Calculated properties

Task: estimate the BEEF-vdW result for the SrMnTeO6(11-20) surface (P312, No. 149) (7.6 Å film).
Answer: electron affinity 5.38 eV

Q: What does HSE give for the (100) facet of lead tin selenide (PbSn4Se5) (C2/m, No. 12) (12.2 Å film) (remark: doubtful: the cells may differ in a second way, such as a distortion that only some of them made, so their differences needn't come from the stated change)?
A: The electron affinity is 4.05 eV.

Task: estimate the r²SCAN result for the AgBO2(001) surface (C2/c, No. 15) (9.5 Å film).
Answer: electron affinity 4.32 eV

Q: What does GGA-PBEsol give for the (100) surface of Na5HCl4 (I4/mmm) (5.9 Å film)?
A: The electron affinity is 1.85 eV.

Q: What does HSE give for the (010) facet of lead mercury telluride (Pb5HgTe6) (C2/m, No. 12) (20.3 Å film)?
A: The electron affinity is 4.30 eV.

Q: What does GGA-PBEsol give for a thin (10-10)-oriented layer of Na3Ba3AsSb2 (about 7 Å thick (on the ordered crystal's own axes), with Ca for the outermost Ba)?
A: The electron affinity is 3.40 eV.

Task: estimate the SCAN result for the (010) facet of gallium aluminum sulfide (GaAlS3) (Pnma, No. 62) (7.1 Å film).
Answer: electron affinity 3.84 eV

Q: What does GGA-PBEsol give for the Ga5NPAs3(010) surface (Cm, No. 8) (3.8 Å film)?
A: The electron affinity is 3.55 eV.

Q: What does GGA-PBEsol give for the MgHg2SeTe2(010) surface (Cm, No. 8) (4.5 Å film)?
A: The electron affinity is 3.70 eV.

Task: estimate the r2SCAN+D4 result for the (11-20) facet of calcium magnesium arsenide (CaMg5As4) (P-3m1, No. 164) (6.4 Å film).
Answer: electron affinity 3.59 eV

Task: estimate the HSE result for the double perovskite Sr2CeIrO6(010) surface (8.8 Å film) (remark: doubtful).
Answer: electron affinity 4.01 eV

Q: What does r²SCAN give for the (010) facet of barium tin sulfide (BaSnS3) (Pnma, No. 62) (7.9 Å film)?
A: The electron affinity is 3.94 eV.

Q: What does r2SCAN+rVV10 give for the (100) facet of beryllium cadmium sulfide (BeCd3S4) (I-42m, No. 121) (8.4 Å film)?
A: The electron affinity is 5.41 eV.

Task: estimate the HSE result for the (010) surface of SiS2 (Pna21) (11.6 Å film).
Answer: electron affinity 3.71 eV

Task: estimate the GGA-PBEsol result for the Co_Cr defect in a sheet of CrPS3Te (1 in 6).
Answer: electron affinity 5.22 eV

Task: estimate the optB88-vdW result for the neutral V_Zr defect in a sheet of zirconium fluoride (ZrF4) (40-atom cell).
Answer: electron affinity 9.44 eV

Q: What does WC give for the ordered Cd0.5Zn0.5S(100) surface (Pna21, No. 33) (10.2 Å film)?
A: The electron affinity is 4.30 eV.

Task: estimate the rVV10 result for a sheet of SnGeS2Se2 (P21/m) (2 layers).
Answer: electron affinity 5.73 eV

Task: estimate the HSE result for the (100) facet of gold bismuth sulfide (Au5BiS4) (P-1, No. 2) (8.1 Å film) (remark: doubtful: this k-mesh is coarse for a metal).
Answer: electron affinity 4.17 eV

Task: estimate the HSE result for the Cd3Hg2Se2Te3(010) surface (Cm, No. 8) (6.7 Å film).
Answer: electron affinity 3.91 eV

Task: estimate the GGA-PBEsol result for the ordered AlAs0.25Sb0.75(11-20) surface (P3m1, No. 156) (8.5 Å film).
Answer: electron affinity 3.90 eV

Q: What does HSE06@PBE give for an isolated sheet of BiSbSe2Te (R3m, No. 160) (1 layer)?
A: The electron affinity is 4.51 eV.

Q: What does r²SCAN give for the (110) facet of rubidium uranium gold selenide (RbUAuSe3) (Cmcm, No. 63) (4.0 Å film)?
A: The electron affinity is 3.35 eV.

Q: What does HSE give for the Ga2STe2(100) surface (Imm2, No. 44) (10.3 Å film)?
A: The electron affinity is 3.61 eV.